According to PBEsol, ZrSnSe4 (I-4) (remark: doubtful) has a hole effective mass (harmonic mean over directions) of 0.641 m₀.